{"compound": "cubic perovskite PbSnO3", "method": "r2SCAN", "remark": "doubtful", "directionally averaged hole effective mass (harmonic mean) [m0]": 1.429}
{"compound": "monoclinic Sc2Ti2O7", "space_group": "C2/m", "system": "+0.75% uniaxial strain along [100]", "method": "PBEsol", "remark": "doubtful", "directionally averaged hole effective mass (harmonic mean) [m0]": 1.366}